{"compound": "[Ga(C6H5O3)(H2O)4]²⁺(aq)", "system": "octahedral, singlet, ligand bound by 1 carbonyl O and 1 phenolic O; ligand, in any protonation state: maltolate", "method": "ωB97M-V/SMD//B3LYP-D4 with no outer waters", "Wiberg bond order from Ga to the ligand's phenolic O": 0.52, "Wiberg bond order from Ga to the ligand's carbonyl O": 0.45, "lowest Ga–OH2 Wiberg bond index": 0.36, "highest WBI among the Ga–H2O bonds": 0.38}